Calculated properties

Task: estimate the HISS result for Mo$_{3}$C in Immm, no. 71.
Answer: density of electronic states g(E) within roughly 0.2 eV on either side of the Fermi level 0.501 states/eV per atom and Fermi-surface average of v$_{F}$ 5.673 10⁵ m/s

Task: estimate the HSE06 result for Ga$_{3}$AsSb$_{2}$ in P$\bar{3}$m1, no. 164.
Answer: density of electronic states g(E) within roughly 0.2 eV on either side of the Fermi level 0.385 states/eV per atom